Simulation summary

With r²SCAN+rVV10, we obtain for monoclinic Y3Pt2Ni(100) surface (space group P21/m) (10.9 Å film) (remark: doubtful: it includes the strain energy of another functional's geometry) a γ_surf of 1.36 J m⁻².